Simulation summary

## interstitial C near the interface of nitrided SiO2 on 4H-SiC(11-20), 0.1 Å into the amorphous SiO2 from interface 2, bonded to 1 H + 1 N + 1 Si at charge +2, bonded to 1 O + 2 Si at charge -2
r²SCAN results
remark: one site in one model; includes a wider rearrangement of the stack; its rebonding leaves an atom further out short of a bond; the defect moves or rebonds away from this site; the same calculation in HSE06 missed its lab check
effective Hubbard correlation energy U of the defect at charge 0: 3.48 eV

## Se on Si's site near the interface of pseudomorphic Si0.75Ge0.25 on Si(001), 2.0 Å into the Si from interface 1, at a site bonded to 4 Si
HSE results
remark: one site in one model; this method missed its lab check
effective Hubbard correlation energy U of the defect at charge +1: 0.36 eV

## In vacancy close to the interface between HfO2 and the In-terminated InAs(001) surface, 3.5 Å into the InAs from interface 2, the lower cation-terminated (001) face of InAs against HfO2, at a site bonded to 4 As
HISS results
remark: one site in one model; not converged with the cell's size; the same calculation in HSE06 missed its lab check
effective Hubbard correlation energy U of the defect at charge -1: 0.62 eV

## interstitial O near the interface of amorphous ZrO2 on amorphous Al2O3, 4.3 Å into the amorphous ZrO2 from interface 1, bonded to 1 O + 2 Zr at charge +2, bonded to 3 Zr at charge -2
TASK results
remark: one site in one model; includes a wider rearrangement of the stack; the defect moves or rebonds away from this site; its depth differs with its charge; the same calculation in HSE06 missed its lab check
effective Hubbard correlation energy U of the defect at charge +1: -0.02 eV

## interstitial H near the Ge(001)/SiO2 interface, within amorphous SiO2, 0.4 Å off interface 2, attached to 1 O in charge state q = +1, to 1 O in charge state q = -1
TASK results
remark: one site in one model; includes a wider rearrangement of the stack; its rebonding leaves an atom further out short of a bond; the H stays a proton, with its electrons on the stack's own atoms; its depth differs with its charge; the same calculation in HSE06 missed its lab check
effective Hubbard correlation energy U of the defect at charge 0: -0.81 eV

## In-vacancy defect near the Al2O3–In0.5Ga0.5As(001) (cation-terminated) interface, 6.4 Å into the In0.5Ga0.5As from interface 2, the lower cation-terminated (001) face of In0.5Ga0.5As against Al2O3, at a site bonded to 4 As
HSE results
remark: one site in one model; the defect moves or rebonds away from this site; this method missed its lab check
effective Hubbard correlation energy U of the defect at charge +2: -0.93 eV
effective Hubbard correlation energy U of the defect at charge +1: 0.99 eV
effective Hubbard correlation energy U of the defect at charge 0: -0.40 eV
effective Hubbard correlation energy U of the defect at charge -1: 0.06 eV

## O interstitial near the amorphous Al2O3/amorphous In3GaZn2O8 interface, amorphous In3GaZn2O8 side of interface no. 1, distance 2.8 Å, bonding environment (1 In, 1 O, 1 Zn) for q = +2 and (1 Al, 2 In, 1 Zn) for q = -2
HSE results
remark: one site in one model; not converged with the cell's size; this method missed its lab check
effective Hubbard correlation energy U of the defect at charge +1: 1.32 eV

## molecular O2 at an interstitial site in a-Ga-Zn-O (Ga:Zn atomic ratio 1:1), adjacent to a void, where the 0 charge state is a spin-triplet O2 molecule with one O coordinated to Zn at 2.33 Å and the other to no cation
HSE06 (relaxed in HSE06) results
remark: a learned potential made the glass; not checked against measurements, and a related check on crystals missed; one site in one model; includes a lasting rearrangement of the glass
correlation energy U: 0.56 eV

## O_i defect in amorphous In-Zn oxide, cation ratio In:Zn = 5:1, at a site where it relaxes in charge state 0 to a peroxide ion, with O–In bonds of 2.19, 2.20 and 2.64 Å on one O and 2.13 and 2.29 Å on the other
r²SCAN results
remark: a learned potential made the glass; not checked against measurements, and a related check on crystals missed; a single hole may be bound too weakly; one site in one model; includes a lasting rearrangement of the glass; a lower form of another sort isn't counted
correlation energy U: -0.44 eV

## an O vacancy near the interface of amorphous Al2O3 on bixbyite In2O3(001), 2.5 Å into the bixbyite In2O3 from interface 2, at a site bonded to 4 In
HISS results
remark: one site in one model; the same calculation in HSE06 missed its lab check
effective Hubbard correlation energy U of the defect at charge +1: 0.03 eV

## an N vacancy near the interface of Al2O3 on Al0.25Ga0.75N(0001), 3.5 Å into the Al0.25Ga0.75N from interface 2, the N face, (000-1), of Al0.25Ga0.75N against Al2O3, at a site bonded to 4 Ga
HISS results
remark: one site in one model; not converged with the cell's size; the same calculation in HSE06 missed its lab check
effective Hubbard correlation energy U of the defect at charge +2: -0.24 eV

## near-interfacial O vacancy in the HfO2/GaAs(001) heterostructure (Ga-terminated substrate), 4.4 Å into the amorphous HfO2 from interface 2, the lower cation-terminated (001) face of GaAs against HfO2, at a site bonded to 3 Hf
HSE results
remark: one site in one model; a lower structure may be missing; this method missed its lab check
effective Hubbard correlation energy U of the defect at charge +1: 0.17 eV